First-principles data

Task: estimate the LAK on r2SCAN geometries result for an O atom (bonded to 2 In and 2 Zn; 2.85 Å from the defect) (the lower in coupling of 2 such) at an O vacancy with two H 4.1 and 4.2 Å away (charge 0; as two H on metals; the missing O was bonded to 4 In; the metals nearest to the vacant site are In at 2.3 Å, In at 2.6 Å, In at 2.6 Å, In at 2.8 Å and Zn at 3.0 Å) in amorphous In-Zn oxide (In:Zn = 1:2) (remark: such values missed their lab check; a learned potential made the glass).
Answer: ¹⁷O QCC (C_Q) 2.02 MHz

Q: What does LAK on r2SCAN geometries give for an O atom (bonded to 1 In and 2 Ga; 2.75 Å from the defect) at interstitial H (charge -1; as a hydroxyl; nearest metals Ga at 2.3 Å, Zn at 2.4 Å, Zn at 2.5 Å, Zn at 2.6 Å and In at 2.6 Å) in amorphous InGaZnO4 (cooled at 3 K/ps) (remark: such values missed their lab check; a learned potential made the glass; it may ionize in a larger cell; metals trap two of the electrons, and in HSE06 such forms are almost never as stable as charge +1)?
A: The ¹⁷O QCC (C_Q) is 4.90 MHz.

Q: What does HSE06 on r2SCAN geometries give for an O atom (bonded to 1 Ga and 3 Zn; to 1 Ga and 2 Zn without the defect; 3.41 Å from the defect) at interstitial H (charge -1; as H on metal; nearest metals Zn at 1.6 Å, Zn at 1.6 Å, Ga at 3.0 Å, Zn at 3.5 Å and Zn at 3.6 Å) in amorphous Ga-Zn oxide (Ga:Zn = 1:2) (remark: such values missed their lab check; a learned potential made the glass; usually not the lowest form at this charge; includes a lasting rearrangement of the glass)?
A: The ¹⁷O QCC (C_Q) is 5.56 MHz.

Task: estimate the r2SCAN with semicore states result for an O atom (bonded to 1 Ga and 2 Zn at 1.82 to 1.98 Å) in non-crystalline Ga-Zn oxide of metal composition Ga:Zn = 2:1 (defect-free, quenched sample 3) (remark: such values missed their lab check; a learned potential made the glass).
Answer: ¹⁷O QCC (C_Q) 4.81 MHz

Task: estimate the HSE06 on r2SCAN geometries result for an O atom (bonded to 4 In; 3.26 Å from the defect) at interstitial H (charge -1; as a hydroxyl; nearest metals In at 2.5 Å, In at 2.7 Å, In at 2.9 Å, In at 2.9 Å and In at 3.1 Å) in In2O3 in the amorphous phase (remark: such values missed their lab check; a learned potential made the glass; the structure isn't a minimum in HSE06; it may ionize in a larger cell; metals trap two of the electrons, and in HSE06 such forms are almost never as stable as charge +1).
Answer: ¹⁷O QCC (C_Q) -3.34 MHz

Q: What does LAK on r2SCAN geometries give for an O atom (bonded to 3 In and 1 Ga; 3.21 Å from the defect) at an O vacancy (charge 0; the missing O was bonded to 1 In, 1 Ga and 1 Zn; nearest metals Zn at 1.6 Å, Ga at 1.6 Å, In at 2.2 Å, Ga at 3.2 Å and Ga at 3.7 Å) in amorphous InGaZnO_x (In/Ga/Zn molar ratio 3/2/1) (remark: such values missed their lab check; a learned potential made the glass; the sign means little, as η is near 1)?
A: The ¹⁷O QCC (C_Q) is -2.63 MHz.

Q: What does HSE06 on r2SCAN geometries give for an O atom (bonded to 1 Ga and 2 Zn; 3.92 Å from the defect) at interstitial H (charge -1; as a hydroxyl; nearest metals Zn at 2.2 Å, Zn at 2.3 Å, Zn at 2.4 Å, Zn at 2.5 Å and Zn at 2.8 Å) in non-crystalline Ga-Zn oxide of metal composition Ga:Zn = 1:1 (remark: such values missed their lab check; a learned potential made the glass; metals trap two of the electrons; includes a lasting rearrangement of the glass)?
A: The ¹⁷O QCC (C_Q) is 3.31 MHz.

Task: estimate the r2SCAN with semicore states result for an O atom (bonded to 1 In and 4 Zn at 2.02 to 2.19 Å) in non-crystalline In-Zn oxide of metal composition In:Zn = 1:3 (defect-free, quenched sample 5) (remark: such values missed their lab check; a learned potential made the glass).
Answer: ¹⁷O QCC (C_Q) -2.99 MHz

Q: What does DFT-r2SCAN give for an O atom (bonded to 1 Ga and 3 Zn; 2.73 Å from the defect) at an O vacancy (charge 0; the missing O was bonded to 5 Zn; nearest metals Zn at 1.9 Å, Zn at 2.0 Å, Zn at 2.1 Å, Zn at 2.4 Å and Zn at 2.6 Å) in non-crystalline Ga-Zn oxide of metal composition Ga:Zn = 1:5 (remark: such values missed their lab check; a learned potential made the glass)?
A: The ¹⁷O QCC (C_Q) is -3.16 MHz and the quadrupole asymmetry parameter η is 0.34.

Task: estimate the LAK on r2SCAN geometries result for an O atom (bonded to 2 In and 1 Ga; to 2 In and 2 Ga without the defect; 2.75 Å from the defect) at an O vacancy holding one H (charge +1; as H on metal; the missing O was bonded to 3 In and 1 Ga; nearest metals In at 2.0 Å, In at 2.1 Å, Ga at 2.4 Å, In at 2.6 Å and In at 3.8 Å) in non-crystalline In-Ga oxide of metal composition In:Ga = 1:1 (remark: such values missed their lab check; a learned potential made the glass).
Answer: ¹⁷O QCC (C_Q) 5.32 MHz

Task: estimate the HSE06 on r2SCAN geometries result for an O atom (bonded to 3 Ga; 3.65 Å from the defect) at an O vacancy holding two H (charge 0; as two H on metals; the missing O was bonded to 3 Ga; nearest metals Ga at 1.9 Å, Ga at 2.2 Å, Ga at 2.6 Å, Ga at 2.7 Å and Ga at 2.9 Å) in Ga2O3 in the amorphous phase (remark: such values missed their lab check; a learned potential made the glass).
Answer: ¹⁷O QCC (C_Q) 5.00 MHz

Q: What does HSE06 on r2SCAN geometries give for an O atom (of a hydroxyl; neighbours In at 2.21 Å (which has 6 O), In at 2.25 Å (6 O), In at 2.30 Å (6 O); H at 1.018 Å; 1.02 Å from the defect) at interstitial H (charge +1; as a hydroxyl; nearest metals In at 2.5 Å, In at 2.6 Å, In at 2.6 Å, In at 2.7 Å and Ga at 2.8 Å) in amorphous InGaZnO_x (In/Ga/Zn molar ratio 4/1/1) (remark: such values missed their lab check; a learned potential made the glass)?
A: The ¹⁷O QCC (C_Q) is -3.50 MHz and the quadrupole asymmetry parameter η is 0.76.

Q: What does HSE06 on r2SCAN geometries give for an O atom (neighbours Ga at 1.82 Å (which has 4 O), In at 2.11 Å (5 O), In at 2.35 Å (5 O); 2.78 Å from the defect) at interstitial H (charge -1; as H on metal; nearest metals Ga at 1.6 Å, Ga at 2.1 Å, In at 3.1 Å, Ga at 3.3 Å and Ga at 3.4 Å) in amorphous InGaZnO_x (In/Ga/Zn molar ratio 1/4/1) (remark: such values missed their lab check; a learned potential made the glass; usually not the lowest form at this charge; includes a lasting rearrangement of the glass)?
A: The ¹⁷O QCC (C_Q) is 5.44 MHz and the quadrupole asymmetry parameter η is 0.53.

Q: What does HSE06 on r2SCAN geometries give for an O atom (bonded to 1 In and 2 Ga; 2.94 Å from the defect) at an O vacancy holding one H (charge +1; as H on metal; the missing O was bonded to 1 In and 2 Ga; nearest metals Ga at 1.9 Å, In at 2.3 Å, Ga at 2.5 Å, Ga at 2.8 Å and Ga at 3.5 Å) in non-crystalline In-Ga oxide of metal composition In:Ga = 1:2 (remark: such values missed their lab check; a learned potential made the glass)?
A: The ¹⁷O QCC (C_Q) is 5.48 MHz.

Q: What does DFT-r2SCAN give for an O atom (bonded to 3 In; 3.99 Å from the defect) at an O vacancy holding one H (charge -1; as H on metal; the missing O was bonded to 3 In; nearest metals In at 1.8 Å, In at 2.0 Å, In at 3.0 Å, In at 3.5 Å and Zn at 3.5 Å) in non-crystalline In-Zn oxide of metal composition In:Zn = 2:1 (remark: such values missed their lab check; a learned potential made the glass; it may ionize in a larger cell; metals trap two of the electrons, and in HSE06 such forms are almost never as stable as charge +1; includes a lasting rearrangement of the glass)?
A: The ¹⁷O QCC (C_Q) is 5.54 MHz and the quadrupole asymmetry parameter η is 0.47.

Q: What does LAK on r2SCAN geometries give for an O atom (bonded to 1 Ga and 3 Zn; 2.65 Å from the defect) at an O vacancy with one H 2.7 Å away (charge -1; as H on metal; the missing O was bonded to 2 In and 2 Zn; the metals nearest to the vacant site are In at 1.7 Å, Zn at 1.9 Å, In at 2.0 Å, Zn at 2.7 Å and Ga at 3.6 Å) in amorphous InGaZnO_x (In/Ga/Zn molar ratio 5/1/6) (remark: such values missed their lab check; a learned potential made the glass; it may ionize in a larger cell; metals trap two of the electrons, and in HSE06 such forms are almost never as stable as charge +1)?
A: The ¹⁷O QCC (C_Q) is -2.56 MHz.

Q: What does LAK on r2SCAN geometries give for an O atom (bonded to 2 In and 2 Ga at 1.89 to 2.27 Å) in non-crystalline In-Ga oxide of metal composition In:Ga = 3:1 (defect-free, quenched sample 7) (remark: such values missed their lab check; a learned potential made the glass)?
A: The ¹⁷O QCC (C_Q) is -2.24 MHz.

Q: What does LAK on r2SCAN geometries give for an O atom (bonded to 2 Ga and 1 Zn; 3.15 Å from the defect) at an O vacancy (charge 0; the missing O was bonded to 1 In, 1 Ga and 1 Zn; nearest metals Ga at 1.7 Å, Zn at 1.7 Å, In at 2.9 Å, Ga at 3.1 Å and Ga at 3.2 Å) in amorphous InGaZnO_x (In/Ga/Zn molar ratio 1/2/1) (remark: such values missed their lab check; a learned potential made the glass; includes a lasting rearrangement of the glass)?
A: The ¹⁷O QCC (C_Q) is 4.99 MHz.

Task: estimate the DFT-r2SCAN result for an O atom (bonded to 4 In; 3.34 Å from the defect) at an O vacancy (charge 0; the missing O was bonded to 4 In; nearest metals In at 1.7 Å, In at 2.0 Å, In at 2.5 Å, In at 2.9 Å and Zn at 3.7 Å) in amorphous InGaZnO_x (In/Ga/Zn molar ratio 10/1/1) (remark: such values missed their lab check; a learned potential made the glass; the sign means little, as η is near 1).
Answer: ¹⁷O QCC (C_Q) 2.44 MHz and quadrupole asymmetry parameter η 0.93

Q: What does DFT-r2SCAN give for an O atom (bonded to 2 In and 2 Zn; 3.45 Å from the defect) at an O vacancy with one H 3.8 Å away (charge -1; as H on metal; the missing O was bonded to 1 Ga and 2 Zn; the metals nearest to the vacant site are In at 1.6 Å, In at 1.8 Å, Zn at 1.9 Å, Zn at 3.5 Å and In at 3.6 Å) in amorphous In-Ga-Zn oxide (In:Ga:Zn = 5:1:3) (remark: such values missed their lab check; a learned potential made the glass; it may ionize in a larger cell; metals trap two of the electrons, and in HSE06 such forms are almost never as stable as charge +1)?
A: The ¹⁷O QCC (C_Q) is -2.47 MHz and the quadrupole asymmetry parameter η is 0.60.

Q: What does HSE06 on r2SCAN geometries give for an O atom (bonded to 1 In and 2 Ga; 3.04 Å from the defect) at interstitial H (charge -1; as H on metal; nearest metals Ga at 1.6 Å, Ga at 2.1 Å, In at 2.9 Å, Ga at 3.0 Å and Ga at 3.0 Å) in non-crystalline In-Ga oxide of metal composition In:Ga = 1:5 (remark: such values missed their lab check; a learned potential made the glass; usually not the lowest form at this charge)?
A: The ¹⁷O QCC (C_Q) is 6.18 MHz.

Q: What does LAK on r2SCAN geometries give for an O atom (bonded to 2 In and 2 Zn at 1.88 to 2.23 Å) in amorphous In-Zn oxide (In:Zn = 1:1) (defect-free, quenched sample 6) (remark: such values missed their lab check; a learned potential made the glass)?
A: The ¹⁷O QCC (C_Q) is -1.16 MHz.

Task: estimate the LAK on r2SCAN geometries result for an O atom (bonded to 2 In and 2 Zn at 1.90 to 2.30 Å) in amorphous InGaZnO_x (In/Ga/Zn molar ratio 2/1/3) (defect-free, quenched sample 3) (remark: such values missed their lab check; a learned potential made the glass).
Answer: ¹⁷O QCC (C_Q) -2.10 MHz

Task: estimate the LAK on r2SCAN geometries result for an O atom (bonded to 1 In and 2 Ga; 3.00 Å from the defect) at an O vacancy with one H 2.9 Å away (charge -1; as H on metal; the missing O was bonded to 1 Ga and 2 Zn; the metals nearest to the vacant site are Ga at 1.5 Å, Zn at 1.7 Å, Zn at 1.8 Å, Zn at 2.7 Å and Ga at 3.3 Å) in amorphous InGaZnO_x (In/Ga/Zn molar ratio 1/3/6) (remark: such values missed their lab check; a learned potential made the glass; metals trap two of the electrons, and in HSE06 such forms are almost never as stable as charge +1).
Answer: ¹⁷O QCC (C_Q) 4.62 MHz

Task: estimate the HSE06 on r2SCAN geometries result for an O atom (bonded to 1 In and 2 Ga; 3.59 Å from the defect) at an O vacancy holding one H (charge +1; as H on metal; the missing O was bonded to 1 In and 2 Ga; nearest metals Ga at 1.8 Å, In at 2.2 Å, Ga at 2.5 Å, Ga at 3.4 Å and Ga at 3.8 Å) in amorphous InGaZnO_x (In/Ga/Zn molar ratio 2/3/1) (remark: such values missed their lab check; a learned potential made the glass).
Answer: ¹⁷O QCC (C_Q) 5.03 MHz